## RhSi$_{2}$ (rhodium silicide) (C2/m), Ni substituting for Rh (Ni$_\text{Rh}$), sublattice concentration 1/12
r2SCAN results
substitution energy: 0.53 eV